DFT results

RPBE//rev-vdW-DF2 predicts that the reaction Ru(C6H6)(chd)* → Ru(C6H6)* + chd* on Ru(10-15) precovered with 5.9 CO per nm² (1.69 nm² cell, chd: 1,3-cyclohexadiene) (remark: the barrier may be too high, as the path starts above the reactants' lowest state; any barrier to entering the layer is left out; DFT didn't follow the whole path) has a TS energy vs. gas-phase reactant of 2.30 eV.

optB88-vdW//rev-vdW-DF2 gives the reaction Rh(acac)(cod)* → Rh(cyclo[CH2CH2CHCHCH2CHCHCH])(acac)* + H* on Rh(211) precovered with 5.6 Al per nm² (1.78 nm² cell, acac: acetylacetonate, cod: 1,5-cyclooctadiene) (remark: the same calculation in rev-vdW-DF2 missed its lab check on clean surfaces' barriers) a TS energy vs. gas-phase reactant of -1.89 eV.

RPBE//rev-vdW-DF2 gives the splitting of surface-bound HI into hydrogen and iodine adatoms on the (110) face of molybdenum precovered with 6.2 bromine atoms per square nanometer (1.12 nm² cell) (remark: any barrier to entering the layer is left out; the saddle is mainly another motion than the bond's breaking) a TS energy vs. gas-phase reactant of 0.28 eV.

r²SCAN+rVV10//rev-vdW-DF2 gives the surface step SiH$_{3}$OC(CH$_{3}$)(CHC(CH$_{3}$)(O))* → SiH$_{2}$OC(CH$_{3}$)(CHC(CH$_{3}$)(O))* + H* on the Ir(100) surface (remark: the same calculation in rev-vdW-DF2 missed its lab check; it probably has a faster way to split; the saddle is mainly another motion than the bond's breaking) a TS energy vs. gas-phase reactant of -2.45 eV.